Calculations on rocksalt ZnTe with DFT-PBEsol yield a DOS within ~0.2 eV of EF of 0.492 states/eV per atom and an average Fermi velocity of 6.839 10⁵ m/s.
Calculations on W3Al5 intermetallic (space group Pmmm) with DFT-PBEsol yield a DOS within ~0.2 eV of EF of 0.496 states/eV per atom.